First-principles data

GeV3OS4 [P-1] was studied in r2SCAN+rVV10, where its largest atomic moment equals 1.84 μB, its magnetisation equals 0.00 T, its size of the spin polarisation at Fermi level equals 0.00 % and its lead of parallel spins over the best other order equals -89 meV per magnetic atom.
Ca2La3Ge5 [Pnma] was studied in r2SCAN (remark: the magnetic order is undecided), where its largest atomic moment equals 0.11 μB, its magnetisation equals 0.05 T and its size of the spin polarisation at Fermi level equals 38 %.
trigonal Lu12Mo4Fe18CoAl [No. 164] was studied in r2SCAN, where its largest atomic moment equals 2.59 μB, its magnetisation equals 0.00 T, its size of the spin polarisation at Fermi level equals 0.00 % and its lead of parallel spins over the best other order equals -90 meV per magnetic atom.
CuAuCrO5 [R-3] was studied in r2SCAN+U, where its largest atomic moment equals 0.87 μB, its magnetisation equals 0.00 T and its lead of parallel spins over the best other order equals -17 meV per magnetic atom.
Within r2SCAN+U, monoclinic PbCu2O3 [No. 15] is found to have a largest atomic moment of 0.65 μB, a magnetisation of 0.00 T and a lead of parallel spins over the best other order of -10 meV per magnetic atom.
Within r2SCAN+U, tetragonal Ni2MnF6 [No. 136] is found to have a largest atomic moment of 4.24 μB, a magnetisation of 0.00 T and a lead of parallel spins over the best other order of -26 meV per magnetic atom.
triclinic CuTiO2 [No. 2] was studied in r2SCAN+U (remark: the magnetic order is undecided), where its largest atomic moment equals 0.59 μB, its magnetisation equals 0.06 T, its size of the spin polarisation at Fermi level equals 15 % and its lead of parallel spins over the best other order equals 0.0 meV per magnetic atom.
orthorhombic HfMnNiZn2Ge4 [No. 38] was studied in r2SCAN, where its largest atomic moment equals 3.90 μB, its magnetisation equals 0.01 T, its size of the spin polarisation at Fermi level equals 8 % and its lead of parallel spins over the best other order equals -40 meV per magnetic atom.
monoclinic Cu2V6O15 [No. 12] was studied in r2SCAN (remark: the magnetic order is undecided), where its largest atomic moment equals 0.36 μB, its magnetisation equals 0.09 T, its size of the spin polarisation at Fermi level equals 100 % and its lead of parallel spins over the best other order equals 0.0 meV per magnetic atom.
La9Ni5O19 [Fmm2] was studied in r2SCAN+U, where its largest atomic moment equals 1.61 μB, its magnetisation equals 0.00 T and its lead of parallel spins over the best other order equals -5 meV per magnetic atom.
trigonal Ti3Cu3Sb4 [No. 164] was studied in r2SCAN+rVV10, where its largest atomic moment equals 0.60 μB, its magnetisation equals 0.00 T, its size of the spin polarisation at Fermi level equals 0.00 % and its lead of parallel spins over the best other order equals -5 meV per magnetic atom.
cubic Mn2Ir3O8 [No. 212] was studied in r2SCAN+U (remark: the magnetic order is undecided), where its largest atomic moment equals 3.95 μB, its magnetisation equals 0.29 T, its size of the spin polarisation at Fermi level equals 62 % and its lead of parallel spins over the best other order equals -32 meV per magnetic atom.